Task: estimate the r2SCAN+U result for Bi2MnTiO6 (Pc, no. 7).
Answer: G 29 GPa and tensile modulus 75 GPa

Task: estimate the r2SCAN+U result for Cs2Cu2W3O12 (P212121).
Answer: G 18 GPa and tensile modulus 46 GPa

Q: What does r2SCAN meta-GGA give for ScHf3C4 (Pm-3m, no. 221)?
A: The G is 161 GPa and the tensile modulus is 390 GPa.

Q: What does r2SCAN meta-GGA give for Ca122 (P-3m1, no. 164)?
A: The G is 38 GPa and the tensile modulus is 97 GPa.

Task: estimate the r2SCAN+rVV10 result for HgAsO2 (P21/c).
Answer: G 12 GPa and tensile modulus 32 GPa

Task: estimate the r2SCAN+rVV10 result for Pb2PoTe (R-3m, no. 166).
Answer: G 26 GPa and tensile modulus 65 GPa

Task: estimate the r2SCAN+U result for BaCu10O6 (P42212, no. 94).
Answer: G 7 GPa and tensile modulus 21 GPa

Q: What does r2SCAN meta-GGA give for HfTa3Ir4Sn4 (P-43m)?
A: The G is 62 GPa and the tensile modulus is 169 GPa.